First-principles data

C_N in Ti5Ge3N (P6_3/mcm, no. 193) (substitution level 1/4) was studied in HSE12s (remark: doubtful: the average over energy may be far from the value at the Fermi level itself, and can even change the other way), where its D(E) averaged from about 0.4 eV below to about 0.4 eV above EF equals 0.429 states/eV per atom.
Within HSE06+D3(BJ), HfTaTi2Se8 (Cm, no. 8) is found to have a D(E) averaged from about 0.4 eV below to about 0.4 eV above EF of 0.283 states/eV per atom.
Within SG4, neutral v_Cu in ZrCuAl2 (P4/mmm, no. 123) (32-atom supercell) is found to have a D(E) averaged from about 0.4 eV below to about 0.4 eV above EF of 0.434 states/eV per atom.
Within PBEsol, Al substituting for Si (4-fold site) in La2Au4GaSi3 (C222) (1 in 9) is found to have a D(E) averaged from about 0.4 eV below to about 0.4 eV above EF of 0.344 states/eV per atom.
A neutral Rb interstitial in CsRbHgF6 (P3m1) (27-atom cell) was studied in PBEsol (remark: doubtful: the average over energy may be far from the value at the Fermi level itself, and can even change the other way), where its D(E) averaged from about 0.4 eV below to about 0.4 eV above EF equals 0.562 states/eV per atom.
Ga_Pt (site 2 of 3) in Ca2Pt4ZnSi3 (P-4m2, no. 115) (substitution level 1/16) was studied in SOGGA, where its D(E) averaged from about 0.4 eV below to about 0.4 eV above EF equals 0.462 states/eV per atom.
A neutral Sb-on-Pt antisite (6-fold site) in CaPt7Sb2P2 (I4/mmm) (24-atom cell) was studied in r2SCAN (remark: doubtful: the average over energy may be far from the value at the Fermi level itself, and can even change the other way), where its D(E) averaged from about 0.4 eV below to about 0.4 eV above EF equals 0.349 states/eV per atom.
P_Te (site 1 of 3) in La2SbTe3 (P4/nmm, no. 129) (P doping level: 8.33%) was studied in PBEsol, where its D(E) averaged from about 0.4 eV below to about 0.4 eV above EF equals 0.282 states/eV per atom.
A neutral Au vacancy (site 3 of 4) in PdAu7Ag4 (P-1) (24-atom cell) was studied in r2SCAN+D3(BJ)-ATM, where its D(E) averaged from about 0.4 eV below to about 0.4 eV above EF equals 0.278 states/eV per atom.
Within r2SCAN, CrPt5 (Cm, no. 8) is found to have a D(E) averaged from about 0.4 eV below to about 0.4 eV above EF of 1.117 states/eV per atom, a spin polarisation near the Fermi level of 36.19 % and a maximum atom-resolved spin moment of 3.071 μB.
Within r2SCAN, Ta_Ti in TiMo4 (R-3m, no. 166) (substitution level 1/7) is found to have a D(E) averaged from about 0.4 eV below to about 0.4 eV above EF of 0.534 states/eV per atom.
TlInTe (Cmc2_1, no. 36) was studied in LDA, where its D(E) averaged from about 0.4 eV below to about 0.4 eV above EF equals 0.247 states/eV per atom.
Within r2SCAN, neutral v_O (next to 1 Cr, 1 Mn and 1 W) in MnCr2WO8 (Cmmm, no. 65) (24-atom supercell) (remark: not the ground state) is found to have a D(E) averaged from about 0.4 eV below to about 0.4 eV above EF of 0.068 states/eV per atom, a spin polarisation near the Fermi level of 61.77 %, a total spin magnetic moment of the cell of 18 μB and a maximum atom-resolved spin moment of 3.360 μB.
Within PBEsol, Co substituting for Al (11-fold site) in Fe5Al8 (I-43m) (1 in 16) is found to have a D(E) averaged from about 0.4 eV below to about 0.4 eV above EF of 0.618 states/eV per atom, a spin polarisation near the Fermi level of -39.61 %, a total spin magnetic moment of the cell of 16.28 μB and a maximum atom-resolved spin moment of 2.173 μB.
Neutral Sn_i in SnGe (P3m1, no. 156) (36-atom supercell) was studied in SG4 (remark: doubtful: the cell, or its vacuum, may be too small for this result), where its D(E) averaged from about 0.4 eV below to about 0.4 eV above EF equals 0.283 states/eV per atom.
Within HSE06, a neutral Zr-on-Si antisite (site 4 of 4) in Zr3NbSi4C8 (Pm) (32-atom cell) (remark: doubtful: the average over energy may be far from the value at the Fermi level itself, and can even change the other way) is found to have a D(E) averaged from about 0.4 eV below to about 0.4 eV above EF of 0.146 states/eV per atom.